We ran rSCAN on an atomically thin sheet of r-boron nitride (R3m, no. 160) (5-layer) (remark: doubtful) and found that its VBM depth below vacuum is 5.65 eV.